Simulation summary

LDA predicts that Sr2Na4Se3S in Cm (remark: doubtful: it includes the strain energy of another functional's geometry) has a ΔE_mix vs. P-3m1 SrNa2S2 and P-3m1 SrNa2Se2 of 3.961 meV atom⁻¹.
HSE06 gives SrNa2SeS in C2/m (remark: doubtful: it includes the strain energy of another functional's geometry) a ΔE_mix vs. P-3m1 SrNa2S2 and P-3m1 SrNa2Se2 of 6.987 meV atom⁻¹.